First-principles data

Q: What does RPA@r²SCAN give for TiCuB (R3m)?
A: The ΔEf is -0.43 eV per atom.

Q: What does hybrid DFT (HSE06) give for CdFe3O4 (R-3m, no. 166) (remark: doubtful: it includes the strain energy of another functional's geometry)?
A: The ΔEf is -1.27 eV per atom.

Q: What does OFR2 give for Nb4WMo3 (I4/mmm) (I4/mmm order with 42% unlike pairs) (remark: doubtful: it includes the strain energy of another functional's geometry)?
A: The ΔEf is -0.11 eV per atom.

Q: What does r²SCAN+rVV10 give for Br2Fe2O4Sr3 (I4/mmm, no. 139)?
A: The ΔEf is -2.36 eV per atom.

Task: estimate the DFT (r2SCAN) result for Co5Ti (Cm, no. 8) (remark: doubtful: it includes the strain energy of another functional's geometry).
Answer: ΔEf 0.02 eV per atom

Q: What does DFT (r2SCAN) give for Na4C4P3N (Pmm2)?
A: The ΔEf is 0.30 eV per atom.

Task: estimate the PBEsol+SOC result for uranium dodecaboride (UB12) (Fm-3m, no. 225).
Answer: ΔEf -0.28 eV per atom
Experiment gives it a formation enthalpy of -103.5 kcal/mol (298 K).

Q: What does MACE-MPA-0 (machine-learned potential) give for Fe5Ga2Ge (I4/mmm)?
A: The ΔEf is -0.10 eV per atom.

Q: What does DFT-PBEsol give for FeHf2Si2 (Immm)?
A: The ΔEf is -0.85 eV per atom.

Task: estimate the hybrid DFT (HSE06) result for Se3TeV2 (R3m, no. 160) (remark: doubtful: it includes the strain energy of another functional's geometry).
Answer: ΔEf -0.74 eV per atom

Q: What does MACE-MPA-0 (machine-learned potential) give for Ir2MnMo (P4/mmm, no. 123)?
A: The ΔEf is -0.25 eV per atom.

Q: What does MACE-MPA-0 (machine-learned potential) give for CsCl-type CuSc?
A: The ΔEf is -0.28 eV per atom.

Task: estimate the DFT-PBEsol result for MoTa2W5 (Pm, no. 6).
Answer: ΔEf -0.08 eV per atom

Q: What does DFT (r2SCAN) give for CdSe3Zn2 (Cmc21, no. 36)?
A: The ΔEf is -0.81 eV per atom.

Q: What does r²SCAN+rVV10 give for Pb3Se3Sn2Te2 (R-3m, no. 166) (remark: doubtful: it includes the strain energy of another functional's geometry)?
A: The ΔEf is -0.50 eV per atom.

Q: What does DFT (r2SCAN) give for InGa3AsPSb2 (I212121)?
A: The ΔEf is -0.30 eV per atom.

Q: What does optB88-vdW give for HfRh4SiZn2 (P4/mmm, no. 123)?
A: The ΔEf is -0.74 eV per atom.

Q: What does DFT-PBEsol give for Ir3La2Pd4 (Fmmm, no. 69)?
A: The ΔEf is -0.50 eV per atom.

Q: What does DFT-PBEsol give for AgGa2NaTe4 (I-42m, no. 121)?
A: The ΔEf is -0.32 eV per atom.

Task: estimate the MACE-MPA-0 (machine-learned potential) result for lithium metagermanate (Li2GeO3) (Cmc21, no. 36).
Answer: ΔEf -2.11 eV per atom

Q: What does DFT (r2SCAN) give for F2SeTh (Pmmn, no. 59)?
A: The ΔEf is -3.58 eV per atom.

Q: What does hybrid DFT (HSE06) give for CaGe2Ni (Cmcm, no. 63)?
A: The ΔEf is -0.54 eV per atom.

Task: estimate the DFT (r2SCAN) result for Bi2KOP2Rb (I4mm, no. 107).
Answer: ΔEf -0.42 eV per atom

Q: What does DFT-PBEsol give for CdGaPt4Y2 (P-3m1, no. 164)?
A: The ΔEf is -0.92 eV per atom.